Calculated properties

Q: What does r2SCAN+rVV10 give for 6-atom In cluster on a free-standing MoS2 monolayer with 1/16 of the top-layer S atoms removed (lowest flat-lying form) (remark: the flat form isn't level)?
A: The minimum In–In distance within the cluster is 2.93 Å, the shortest adsorbate–S(surface) distance is 2.73 Å, the cluster net charge from Bader analysis is 1.54 e, the Σm_Hirshfeld over the cluster atoms (spin only) is 0.0 μB and the adhesion energy relative to the free cluster frozen in its supported geometry (positive = bound) is 5.01 eV.

Task: estimate the r2SCAN+rVV10 result for a 4-atom In nanocluster on the hydroxylated α-Al2O3(0001) surface carrying 15.3 bridging OH per nm² (lowest flat-lying form).
Answer: minimum In–In distance within the cluster 2.93 Å, shortest adsorbate–H(surface) distance 2.45 Å, cluster net charge from Bader analysis 0.17 e, Σm_Hirshfeld over the cluster atoms (spin only) 0.0 μB and adhesion energy relative to the free cluster frozen in its supported geometry (positive = bound) 1.80 eV

Q: What does r2SCAN+rVV10 give for a supported In_2 cluster on a graphene sheet (lowest flat-lying form)?
A: The minimum In–In distance within the cluster is 3.26 Å, the shortest adsorbate–C(surface) distance is 2.90 Å, the cluster net charge from Bader analysis is 0.63 e, the Σm_Hirshfeld over the cluster atoms (spin only) is 1.0 μB and the adhesion energy relative to the free cluster frozen in its supported geometry (positive = bound) is 0.79 eV.

Q: What does r2SCAN+rVV10 give for a 3-atom In cluster on W(110) (lowest heaped or upright form)?
A: The minimum In–In distance within the cluster is 2.87 Å, the shortest adsorbate–W(surface) distance is 2.73 Å, the cluster net charge from Bader analysis is 0.21 e, the Σm_Hirshfeld over the cluster atoms (spin only) is 0.0 μB and the adhesion energy relative to the free cluster frozen in its supported geometry (positive = bound) is 6.02 eV.

Q: What does r2SCAN+rVV10 give for In3/Cu(111) (lowest flat-lying form)?
A: The minimum In–In distance within the cluster is 3.00 Å, the shortest adsorbate–Cu(surface) distance is 2.62 Å, the cluster net charge from Bader analysis is 0.80 e, the Σm_Hirshfeld over the cluster atoms (spin only) is 0.0 μB and the adhesion energy relative to the free cluster frozen in its supported geometry (positive = bound) is 6.04 eV.

Task: estimate the r2SCAN+rVV10 result for a 6-atom In cluster on bare monoclinic HfO2(-111) (lowest heaped or upright form).
Answer: minimum In–In distance within the cluster 2.92 Å, shortest adsorbate–O(surface) distance 2.19 Å, cluster net charge from Bader analysis 0.65 e, Σm_Hirshfeld over the cluster atoms (spin only) 0.0 μB and adhesion energy relative to the free cluster frozen in its supported geometry (positive = bound) 4.49 eV

Q: What does r2SCAN+rVV10 give for a 3-atom In cluster on bare NiSi(010), in the setting Pnma, whose b is the shortest axis (lowest flat-lying form) (remark: the thin slab distorts; the surface is metastable, as it has a lower form)?
A: The minimum In–In distance within the cluster is 3.32 Å, the shortest adsorbate–Ni(surface) distance is 2.58 Å, the cluster net charge from Bader analysis is 1.11 e, the Σm_Hirshfeld over the cluster atoms (spin only) is 0.0 μB and the adhesion energy relative to the free cluster frozen in its supported geometry (positive = bound) is 7.60 eV.

Task: estimate the r2SCAN+rVV10 result for a 6-atom In cluster on Ru(0001), with a quarter layer of O in hcp hollows (2×2) (lowest flat-lying form) (remark: the slab's magnetism may be an artefact).
Answer: minimum In–In distance within the cluster 3.13 Å, shortest adsorbate–O(surface) distance 2.47 Å, cluster net charge from Bader analysis 2.14 e, Σm_Hirshfeld over the cluster atoms (spin only) 0.0 μB and adhesion energy relative to the free cluster frozen in its supported geometry (positive = bound) 12.07 eV

Task: estimate the PBEsol result for In_5 on clean tetragonal W2N(001) (β-Mo2N structure) (lowest heaped or upright form) (remark: the surface is metastable, as it has a lower form).
Answer: minimum In–In distance within the cluster 2.81 Å, shortest adsorbate–N(surface) distance 2.56 Å, cluster net charge from Bader analysis 0.10 e, Σm_Hirshfeld over the cluster atoms (spin only) 0.0 μB and adhesion energy relative to the free cluster frozen in its supported geometry (positive = bound) 10.15 eV

Task: estimate the r2SCAN+rVV10 result for a 5-atom In cluster on monolayer WSe2 (lowest heaped or upright form).
Answer: minimum In–In distance within the cluster 2.84 Å, shortest adsorbate–Se(surface) distance 2.97 Å, cluster net charge from Bader analysis 0.48 e, Σm_Hirshfeld over the cluster atoms (spin only) 0.7 μB and adhesion energy relative to the free cluster frozen in its supported geometry (positive = bound) 1.55 eV

Task: estimate the r2SCAN+rVV10 result for 4-atom In cluster on H-passivated Si(111) with one H per surface Si atom (lowest heaped or upright form).
Answer: minimum In–In distance within the cluster 2.92 Å, shortest adsorbate–H(surface) distance 2.47 Å, cluster net charge from Bader analysis 0.50 e, Σm_Hirshfeld over the cluster atoms (spin only) 1.7 μB and adhesion energy relative to the free cluster frozen in its supported geometry (positive = bound) 1.02 eV

Task: estimate the r2SCAN+rVV10 result for a 4-atom indium nucleus on the clean MgO(100) surface (lowest heaped or upright form).
Answer: minimum In–In distance within the cluster 2.70 Å, shortest adsorbate–O(surface) distance 2.31 Å, cluster net charge from Bader analysis -0.16 e, Σm_Hirshfeld over the cluster atoms (spin only) 0.0 μB and adhesion energy relative to the free cluster frozen in its supported geometry (positive = bound) 2.13 eV